Calculated properties

Calculations on an O atom (bonded to H and C, and to La of the surface; donating an H bond to O) of intact adsorbed hexafluoroacetylacetone (enol) on hydroxylated hexagonal La2O3(0001) (10.0 OH/nm²) (adsorbed at an areal density of 0.83/nm²) with PBEsol ΔSCF on r2SCAN+rVV10 geometries (remark: its lab check passed, but had no case like this; one of several forms of this termination; the surface is metastable, as it has a lower form; the substrate's O line converged slowly; a bond of the surface opens; a little less sure, as it converged slowly) yield a core-level O 1s binding-energy shift (relative to the substrate's own line) of 3.86 eV.
Calculations on an O atom (neighbours Ga at 1.82 Å (which has 4 O), Zn at 1.92 Å (4 O), In at 2.10 Å (4 O); 2.59 Å from the defect) at an O vacancy with one H 2.1 Å away (charge -1; as H on metal; the missing O was bonded to 2 In, 1 Ga and 1 Zn; the metals nearest to the vacant site are In at 1.3 Å, In at 2.1 Å, Ga at 2.3 Å, Zn at 2.7 Å and Ga at 3.4 Å) in amorphous InGaZnO4 cooled from the melt at 3 K/ps with HSE06 ΔSCF on r2SCAN geometries (remark: not checked against measurements; a learned potential made the glass; metals trap two of the electrons, and in HSE06 such forms are almost never as stable as charge +1; without the cell's charged background, about 0.2 eV higher per unit of positive charge) yield a core-level O 1s binding-energy shift (relative to its element's mean in the defect-free film) of -0.36 eV.
With r2SCAN ΔSCF on HSE06 geometries, we obtain for an O atom (bonded to 2 Hf at 1.95 to 2.01 Å with an angle of 166°; 3.6 Å from the defect's centre; 2.5 Å into the amorphous HfO2 from the interface) at a Ge dangling bond (backed by two Ge and one O) with added Cl (charge 0; 0.1 Å into the amorphous HfO2 from the interface) in a stack of HfO2 on (001) germanium (remark: atoms' shifts narrowly missed their lab check; one small model of the interface) a core-level O 1s binding-energy shift (relative to the mean line inside the amorphous HfO2 without the defect) of -1.12 eV.
Calculations on an O atom (in CHO; bonded to C, and to Zn of the surface) of reacted HCOOH (split into OH (on Zn) and CHO (on O and Zn)) on hydroxylated wurtzite ZnO(0001), with 5.6 bridging OH per nm² (coverage 0.92 per nm²) with PBEsol ΔSCF on r2SCAN+rVV10 geometries (remark: not checked against measurements; the slab has an unscreened polarization field; other products may be lower) yield a core-level O 1s binding-energy shift (relative to O bonded to C in gaseous HCOOH) of -3.40 eV.
With LAK ΔSCF on r2SCAN geometries, we obtain for an O atom (neighbours Ga at 1.83 Å (which has 4 O), Zn at 1.85 Å (3 O), Zn at 2.01 Å (4 O); 2.59 Å from the defect) at an O vacancy (charge 0; the missing O was bonded to 2 Ga and 1 Zn; nearest metals Ga at 1.5 Å, Ga at 1.6 Å, Zn at 2.4 Å, Ga at 3.3 Å and Zn at 3.5 Å) in In-Ga-Zn oxide (amorphous, 1:3:6 metal atomic ratio) (remark: not checked against measurements; a learned potential made the glass) a core-level O 1s binding-energy shift (relative to its element's mean in the defect-free film) of 0.02 eV.
Calculations on an O atom (bonded to 1 Hf at 2.06 Å, 2 Zr at 2.20 to 2.21 Å and 1 La at 2.59 Å; bonded to the added La; 3.7 Å into the orthorhombic Hf0.5Zr0.5O2 from the electrode's outer plane that the polarization points towards) at La on Hf's site (2.4 Å into the orthorhombic Hf0.5Zr0.5O2 from the electrode's outer plane that the polarization points towards) in a stack of W(001)/orthorhombic Hf0.5Zr0.5O2/W(001) stack with LAK ΔSCF on r2SCAN geometries (remark: atoms' shifts narrowly missed their lab check; one small model of the interface) yield a core-level O 1s binding-energy shift (relative to the same atom without the defect) of -0.21 eV.
Calculations on an O atom (of a hydroxyl; neighbours Ga at 1.85 Å (which has 4 O), Ga at 1.87 Å (4 O); H at 1.053 Å; 1.05 Å from the defect) at interstitial H (charge +1; as a hydroxyl; nearest metals Ga at 2.2 Å, Ga at 2.4 Å, Ga at 2.6 Å, Ga at 3.1 Å and Zn at 3.3 Å) in amorphous GaZnO_x (Ga/Zn = 2/1) with HSE06 ΔSCF on r2SCAN geometries (remark: a learned potential made the glass; without the cell's charged background, about 0.2 eV higher per unit of positive charge) yield a core-level O 1s binding-energy shift (relative to its element's mean in the defect-free film) of 1.18 eV.
With HSE06 ΔSCF, we obtain for an O atom (bonded to 1 Ga at 1.81 Å, 1 Al at 1.83 Å and 1 Mg at 1.94 Å; bonded to the added Mg; 0.3 Å into the amorphous Al2O3 from the interface) at a Ga dangling bond (backed by two As and one O) with Mg in place of the Ga (charge +2; 0.2 Å into the amorphous Al2O3 from the interface) in a stack of Al2O3 on the Ga-terminated GaAs(001) surface (remark: atoms' shifts narrowly missed their lab check; one small model of the interface; includes a wider rearrangement of the stack; atoms move off their sites; the defect has rebonded away from its first site) a core-level O 1s binding-energy shift (relative to the mean line inside the amorphous Al2O3 without the defect) of -0.68 eV.
Calculations on an O atom (neighbours Zn at 1.89 Å (which has 4 O), Zn at 1.93 Å (4 O), Zn at 2.09 Å (4 O), In at 2.11 Å (5 O)) in amorphous InZnO_x (In/Zn = 1/3) (sample 6, generated by quenching, no defect introduced) with HSE06 ΔSCF on r2SCAN geometries (remark: not checked against measurements; a learned potential made the glass) yield a core-level O 1s binding-energy shift (relative to its element's mean in the defect-free film) of 0.00 eV.
With r2SCAN ΔSCF on HSE06 geometries, we obtain for an O atom (bonded to 2 Si at 1.65 to 1.66 Å with an angle of 139°; 2.3 Å from the defect's centre; 0.1 Å into the Si0.5Ge0.5 from the Si0.5Ge0.5/SiO2 interface at the channel's upper face) at a Si dangling bond (backed by one Ge, one O and one Si) with added Cl (charge 0; 0.2 Å into the Si0.5Ge0.5 from the Si0.5Ge0.5/SiO2 interface at the channel's upper face) in a stack of HfO2/SiO2 on (001) Si0.5Ge0.5 coherently strained to silicon (remark: atoms' shifts narrowly missed their lab check; one small model of the interface; the alloy is an ordered stand-in; includes this model's interface dipole) a core-level O 1s binding-energy shift (relative to the mean line inside the amorphous SiO2 on the channel's upper face without the defect) of -0.85 eV.
With HSE06 ΔSCF on r2SCAN geometries, we obtain for the O atom (of those within 4 Å) whose 1s level changes most at an O vacancy (charge 0) in In-Ga-Zn oxide (amorphous, 1:3:2 metal atomic ratio) (remark: not checked against measurements; a learned potential made the glass; some sites include a lasting rearrangement of the glass) a core-level O 1s binding-energy shift (relative to its element's mean in the defect-free film, mean over the 4 sites where it's bonded to 1 In, 2 Ga and 1 Zn) of 0.46 eV and a core-level O 1s binding-energy shift (relative to its element's mean in the defect-free film, mean over the 3 sites where it's bonded to 1 In, 1 Ga and 1 Zn) of -0.26 eV.
With PBEsol ΔSCF on HSE06 geometries, we obtain for an O atom (bonded to 1 H at 0.97 Å, 1 Zn at 2.04 Å and 2 In at 2.12 to 2.32 Å; bonded to the added H; 5.4 Å into the amorphous InGaZnO4 from the interface) at interstitial H (charge +1; 5.8 Å into the amorphous InGaZnO4 from the interface) in a stack of a-HfO2-coated a-InGaZnO4 (remark: atoms' shifts narrowly missed their lab check; one small model of the interface) a core-level O 1s binding-energy shift (relative to the mean line inside the amorphous InGaZnO4 without the defect) of 1.87 eV, an initial-state part of the O 1s shift (relative to the mean line inside the amorphous InGaZnO4 without the defect) of 1.22 eV and a final-state (screening) part of the O 1s shift (relative to the mean line inside the amorphous InGaZnO4 without the defect) of 0.65 eV.
Calculations on an O atom (bonded to 2 Hf at 2.08 to 2.17 Å and 1 Zr at 2.12 Å; 2.7 Å from the defect's centre; 1.9 Å into the orthorhombic Hf0.5Zr0.5O2 from the interface) at an O vacancy with added 2 F (charge 0; at the interface) in a stack of orthorhombic Hf0.5Zr0.5O2(100) on amorphous SiO2 with r2SCAN ΔSCF on HSE06 geometries (remark: atoms' shifts narrowly missed their lab check; one small model of the interface; the alloy is an ordered stand-in) yield a core-level O 1s binding-energy shift (relative to the mean line inside the orthorhombic Hf0.5Zr0.5O2 without the defect) of 0.01 eV.
With HSE06 ΔSCF on r2SCAN geometries, we obtain for the O atom (of those within 4 Å) whose 1s level changes most at an O vacancy holding one H (charge -1; with two electrons trapped on metals) in In-Ga-Zn oxide (amorphous, 5:1:3 metal atomic ratio) (remark: not checked against measurements; a learned potential made the glass; without the cell's charged background, about 0.2 eV higher per unit of positive charge; most sites may ionize in a larger cell; most sites are probably less stable than at charge +1) a core-level O 1s binding-energy shift (relative to its element's mean in the defect-free film, mean over 18 sites) of -0.56 eV, a core-level O 1s binding-energy shift (relative to its element's mean in the defect-free film, lowest of 18 sites) of -1.54 eV, a core-level O 1s binding-energy shift (relative to its element's mean in the defect-free film, highest of 18 sites) of 0.24 eV, a core-level O 1s binding-energy shift (relative to its element's mean in the defect-free film, mean over the 4 sites where it's bonded to 2 In and 2 Zn) of -0.32 eV and a core-level O 1s binding-energy shift (relative to its element's mean in the defect-free film, mean over the 3 sites where it's bonded to 1 In, 1 Ga and 1 Zn) of -0.58 eV.
Calculations on an O atom (neighbours Ga at 1.84 Å (which has 4 O), In at 2.19 Å (5 O), In at 2.44 Å (5 O), In at 2.44 Å (6 O); 2.33 Å from the defect) at an O vacancy (charge 0; the missing O was bonded to 2 In and 2 Ga; nearest metals Ga at 1.6 Å, In at 2.1 Å, Ga at 2.2 Å, In at 2.4 Å and Ga at 3.4 Å) in amorphous InGaO_x (In/Ga = 2/1) with r2SCAN ΔSCF (remark: not checked against measurements; a learned potential made the glass; the structure isn't a minimum in HSE06) yield a core-level O 1s binding-energy shift (relative to its element's mean in the defect-free film) of -0.04 eV.
With LAK ΔSCF on r2SCAN geometries, we obtain for an O atom (neighbours In at 2.10 Å (which has 5 O), In at 2.22 Å (6 O), In at 2.28 Å (6 O), In at 2.31 Å (5 O); 2.45 Å from the defect) at an O vacancy holding one H (charge +1; as H on metal; the missing O was bonded to 3 In and 1 Zn; nearest metals In at 1.8 Å, In at 2.0 Å, Zn at 2.2 Å, In at 2.4 Å and In at 3.4 Å) in amorphous InZnO_x (In/Zn = 5/1) (remark: not checked against measurements; a learned potential made the glass; includes a lasting rearrangement of the glass; without the cell's charged background, about 0.2 eV higher per unit of positive charge) a core-level O 1s binding-energy shift (relative to its element's mean in the defect-free film) of 0.02 eV.
Calculations on an O atom (of a hydroxyl; neighbours In at 2.19 Å (which has 6 O), In at 2.24 Å (6 O), In at 2.48 Å (6 O); H at 0.979 Å; 0.98 Å from the defect) at interstitial H (charge +1; as a hydroxyl; nearest metals In at 2.5 Å, In at 2.7 Å, In at 2.9 Å, In at 3.0 Å and In at 3.1 Å) in amorphous InGaO_x (In/Ga = 3/1) with LAK ΔSCF on r2SCAN geometries (remark: a learned potential made the glass; without the cell's charged background, about 0.2 eV higher per unit of positive charge) yield a core-level O 1s binding-energy shift (relative to its element's mean in the defect-free film) of 1.90 eV.
With HSE06 ΔSCF, we obtain for an added O atom (bonded to 1 H at 0.96 Å and 2 Al at 1.84 to 1.98 Å; 0.7 Å into the amorphous Al2O3 from the interface) at an As dangling bond (backed by one Al, one Ga and one In) with added OH (charge -2; 0.1 Å into the In0.5Ga0.5As from the interface) in a stack of Al2O3 on As-terminated In0.5Ga0.5As(001) (remark: atoms' shifts narrowly missed their lab check; one small model of the interface; the alloy is an ordered stand-in; the passivant doesn't stay bonded at the defect; the defect has rebonded away from its first site) a core-level O 1s binding-energy shift (relative to the mean line inside the amorphous Al2O3 without the defect) of -0.55 eV.
Calculations on tantalum at the titanium position in tetragonal SrTiO3 (charge +1, atom: O with 1 Ta at 1.97 Å, 1 Ti at 2.00 Å and 4 Sr at 2.67 to 2.94 Å, 2.0 Å from the defect) with PBEsol ΔSCF on r2SCAN geometries (remark: such values missed their lab check) yield a core-level O 1s binding-energy shift (relative to the same site in the perfect crystal) of 0.37 eV and a core-level O 1s binding-energy shift (relative to the mean over O's sites in the perfect crystal) of 0.36 eV.
With r2SCAN ΔSCF, we obtain for Sc on Hf's site next to Si on Hf's site in HfZrO4 (space group Pc) (polar orthorhombic phase, Hf and Zr in alternate (001) planes, charge -1, atom: O with 2 Zr at 2.05 to 2.15 Å, 1 Sc at 2.06 Å and 1 Si at 2.66 Å, 2.1 Å from the defect) (remark: such values missed their lab check) a core-level O 1s binding-energy shift (relative to the same site in the perfect crystal) of -0.93 eV, a core-level O 1s binding-energy shift (relative to the mean over O's sites in the perfect crystal) of -0.72 eV, an initial-state part of the O 1s shift (relative to the same site in the perfect crystal) of -0.79 eV and a final-state (screening) part of the O 1s shift (relative to the same site in the perfect crystal) of -0.14 eV.
With LAK ΔSCF on r2SCAN geometries, we obtain for an O atom (of a hydroxyl; neighbours Ga at 1.87 Å (which has 4 O), Zn at 1.94 Å (4 O); H at 1.002 Å; 1.0 Å from the defect) at interstitial H (charge -1; as a hydroxyl; nearest metals Ga at 2.3 Å, Zn at 2.4 Å, In at 3.0 Å, Ga at 3.1 Å and In at 3.1 Å) in In-Ga-Zn oxide (amorphous, 1:1:2 metal atomic ratio) (remark: a learned potential made the glass; it may ionize in a larger cell; metals trap two of the electrons, and in HSE06 such forms are almost never as stable as charge +1; without the cell's charged background, about 0.2 eV higher per unit of positive charge) a core-level O 1s binding-energy shift (relative to its element's mean in the defect-free film) of 1.23 eV.
Calculations on a complex of barium at the hafnium position and niobium at the hafnium position in monoclinic HfO2 (space group P21/c) (charge -1, atom: O with 1 Nb at 1.87 Å, 1 Hf at 2.13 Å and 1 Ba at 2.59 Å, 1.9 Å from the defect) with PBEsol ΔSCF on r2SCAN geometries (remark: such values missed their lab check) yield a core-level O 1s binding-energy shift (relative to the same site in the perfect crystal) of -0.08 eV and a core-level O 1s binding-energy shift (relative to the mean over O's sites in the perfect crystal) of -0.32 eV.
With PBEsol ΔSCF on r2SCAN geometries, we obtain for a complex of calcium at the zirconium position and hydrogen at an interstitial site in monoclinic ZrO2 (space group P21/c) (charge -1, atom: O with 3 Zr at 2.10 to 2.21 Å and 1 Ca at 2.29 Å, 2.3 Å from the defect) (remark: such values missed their lab check) a core-level O 1s binding-energy shift (relative to the same site in the perfect crystal) of -0.56 eV and a core-level O 1s binding-energy shift (relative to the mean over O's sites in the perfect crystal) of -0.33 eV.
Calculations on a complex of fluorine at the oxygen position and hydrogen at an interstitial site in alpha-quartz GeO2 (space group P3121) (charge 0, atom: O with 2 Ge at 1.76 to 1.79 Å, 2.6 Å from the defect) with HSE06 ΔSCF on r2SCAN geometries (remark: such values missed their lab check) yield a core-level O 1s binding-energy shift (relative to the perfect crystal) of -0.36 eV.
With LAK ΔSCF on r2SCAN geometries, we obtain for an O atom (of a hydroxyl; neighbours Ga at 1.96 Å (which has 6 O), In at 2.14 Å (5 O); H at 0.981 Å; 0.98 Å from the defect) at an O vacancy holding two H (charge +2; as one H on metal and a hydroxyl; the missing O was bonded to 2 In and 1 Ga; nearest metals Ga at 1.7 Å, In at 2.3 Å, In at 2.9 Å, In at 3.3 Å and Zn at 3.4 Å) in In-Ga-Zn oxide (amorphous, 3:1:1 metal atomic ratio) (remark: a learned potential made the glass; includes a lasting rearrangement of the glass; without the cell's charged background, about 0.2 eV higher per unit of positive charge) a core-level O 1s binding-energy shift (relative to its element's mean in the defect-free film) of 1.74 eV.
Calculations on an O atom (in a molecule with no bond to the surface; bonded to H and C; accepting an H bond from O, donating an H bond to O) of intact adsorbed BuOH on trimethylsilylated α-cristobalite SiO2(101) (2.4 OSiMe3/nm², 2.4 OH/nm²) (adsorbed at an areal density of 0.61/nm²) with PBEsol ΔSCF on r2SCAN+rVV10 geometries (remark: not checked against measurements; one of several forms of this termination) yield a core-level O 1s binding-energy shift (relative to O bonded to H and C in gaseous BuOH) of -1.22 eV.
Calculations on an O atom (bonded to 1 H at 0.99 Å, 1 Al at 1.75 Å and 1 In at 2.17 Å; bonded to the added H; 0.7 Å into the amorphous In3GaZn2O8 from the interface) at an O vacancy with added H (charge +3; 1.2 Å into the amorphous In3GaZn2O8 from the interface) in a stack of a-Al2O3-coated a-In3GaZn2O8 with PBEsol ΔSCF on HSE06 geometries (remark: atoms' shifts narrowly missed their lab check; one small model of the interface; includes a wider rearrangement of the stack; atoms move off their sites; the passivant doesn't stay bonded at the defect) yield a core-level O 1s binding-energy shift (relative to the same atom without the defect) of 2.38 eV, an initial-state part of the O 1s shift (relative to the same atom without the defect) of 1.77 eV and a final-state (screening) part of the O 1s shift (relative to the same atom without the defect) of 0.61 eV.
With HSE06 ΔSCF on r2SCAN geometries, we obtain for an O atom (of a hydroxyl; neighbours Ga at 2.02 Å (which has 5 O), In at 2.17 Å (6 O), Zn at 2.23 Å (4 O); H at 0.969 Å; 0.97 Å from the defect) at interstitial H (charge -1; as a hydroxyl; nearest metals Ga at 2.5 Å, Zn at 2.7 Å, In at 2.7 Å, Ga at 3.0 Å and In at 3.0 Å) in In-Ga-Zn oxide (amorphous, 1:4:1 metal atomic ratio) (remark: a learned potential made the glass; it may ionize in a larger cell; metals trap two of the electrons, and in HSE06 such forms are almost never as stable as charge +1; includes a lasting rearrangement of the glass; without the cell's charged background, about 0.2 eV higher per unit of positive charge) a core-level O 1s binding-energy shift (relative to its element's mean in the defect-free film) of 1.56 eV.
With HSE06 ΔSCF, we obtain for an O atom (bonded to 1 Hf at 2.07 Å and 3 In at 2.15 to 2.41 Å; bonded to the added Hf; 2.4 Å into the bixbyite In2O3 from the interface) at Hf on In's site with added H (charge +2; 3.6 Å into the bixbyite In2O3 from the interface) in a stack of amorphous Al2O3 on bixbyite In2O3(001) (remark: atoms' shifts narrowly missed their lab check; one small model of the interface) a core-level O 1s binding-energy shift (relative to the same atom without the defect) of 0.94 eV.
Calculations on an O atom (bonded to 1 Si at 1.64 Å and 2 Ga at 1.95 to 2.10 Å; 2.1 Å from the defect's centre; 0.6 Å into the amorphous SiO2 from the interface at the metal face (0001) of Al0.25Ga0.75N) at a Ga dangling bond (backed by three N) (charge +1; 0.7 Å into the Al0.25Ga0.75N from the interface at the metal face (0001) of Al0.25Ga0.75N) in a stack of SiO2 on the polar faces of Al0.25Ga0.75N with r2SCAN ΔSCF on HSE06 geometries (remark: atoms' shifts narrowly missed their lab check; one small model of the interface) yield a core-level O 1s binding-energy shift (relative to the same atom without the defect) of 1.42 eV.
With HSE06 ΔSCF on r2SCAN geometries, we obtain for a complex of aluminum at the gallium position and lithium at an interstitial site in β-Ga2O3 (charge +1, on the Ga site with 6 O at 1.94 to 2.07 Å, atom: O with 1 Li at 1.76 Å, 2 Ga at 1.90 to 2.00 Å and 1 Al at 1.92 Å, 1.8 Å from the defect) (remark: such values missed their lab check) a core-level O 1s binding-energy shift (relative to the same site in the perfect crystal) of 0.69 eV and a core-level O 1s binding-energy shift (relative to the mean over O's sites in the perfect crystal) of 0.46 eV.
With HSE06 ΔSCF on r2SCAN geometries, we obtain for an O atom (of a hydroxyl; neighbours In at 2.20 Å (which has 6 O), In at 2.20 Å (5 O), In at 2.48 Å (4 O); H at 0.967 Å; 0.97 Å from the defect) at interstitial H (charge -1; as a hydroxyl; nearest metals In at 2.5 Å, In at 2.5 Å, Zn at 2.9 Å, In at 2.9 Å and Zn at 3.0 Å) in amorphous In-Ga-Zn oxide (In:Ga:Zn = 2:1:3) (remark: a learned potential made the glass; metals trap two of the electrons, and in HSE06 such forms are almost never as stable as charge +1; includes a lasting rearrangement of the glass; without the cell's charged background, about 0.2 eV higher per unit of positive charge) a core-level O 1s binding-energy shift (relative to its element's mean in the defect-free film) of 1.43 eV.